formula & symmetry & system & method & remark & energy of formation [eV per atom] \\
\hline
ordered HgSe0.2Te0.8 & I-4, #82 & - & SCAN & doubtful: it includes the strain energy of another functional's geometry & -0.2 \\
Sc8CoAu5Cu2 & I4/mmm, #139 & - & DFT-PBEsol & - & -0.6 \\
HfNb4C3 & P63/mmc, #194 & - & r2SCAN+D3(BJ)-ATM & - & -0.6 \\
Ba2AlSnAs & P21/m, #11 & - & GAM & - & -0.3 \\
HfZr2S3Se3 & Cm, #8 & - & MACE-MPA-0 (machine-learned potential) & doubtful: it includes the strain energy of another functional's geometry & -1.4 \\
MnCoTe2 & P-4m2 & sheet, 1 layer & r2SCAN+rVV10 & doubtful: it includes the strain energy of another functional's geometry & -0.1 \\
ordered Mg0.2Zn0.8Se & I-4, #82 & - & DFT (LDA) & doubtful: it includes the strain energy of another functional's geometry & -0.8 \\
La3YPtCu3 & Pmm2 & - & DFT-PBEsol & - & -0.4 \\
Sn4Se5 & I4/m, #87 & - & hybrid DFT (HSE06) & doubtful: it includes the strain energy of another functional's geometry & -0.3 \\
Sc5PBi2As2 & Imm2, #44 & - & DFT-PBEsol & - & -1.1 \\
Bi5SbTe4S5 & Cm, #8 & - & DFT (LDA) & doubtful: it includes the strain energy of another functional's geometry & -0.3 \\
Fe3Co5Pd2 & P3m1 & - & SOGGA & doubtful: it includes the strain energy of another functional's geometry & 0.1 \\
SrMgAg2Zn2 & P-3m1, #164 & - & BEEF-vdW & doubtful: it includes the strain energy of another functional's geometry & -0.2 \\
Ga8AsP3Sb4 & C2/m & - & DFT (r2SCAN) & - & 0.0 \\
Sr2Zn2HgAl & P-6m2, #187 & - & hybrid DFT (HSE06) & doubtful: it includes the strain energy of another functional's geometry & -0.3 \\
MgZr3Ir2NiAlGa & Pm & - & SevenNet-0 (machine-learned potential) & - & -0.7 \\
Cu2GeS2Se & Imm2 & - & SevenNet-0 (machine-learned potential) & - & -0.3 \\
ordered Ga6Te1.5Se1.5S2 & P2/m, #10 & - & DFT (r2SCAN) & doubtful: it includes the strain energy of another functional's geometry & -0.3 \\
TiVWMn & F-43m, #216 & - & DFT (r2SCAN) & - & 0.0 \\
CdPb3SSeTe2 & Fmmm & - & DFT (LDA) & doubtful: it includes the strain energy of another functional's geometry & -0.4 \\
La2OSe2 & Cmcm & - & DFT-PBEsol & - & -2.4 \\
Mo2Ir5Pt & Amm2, #38 & - & DFT-PBEsol & - & -0.3 \\
Ca8CuNi3 & Pm, #6 & - & PET-OMat-S (machine-learned potential) & - & -0.1 \\
V5Pd & C2/m, #12 & - & DFT (r2SCAN) & - & -0.1 \\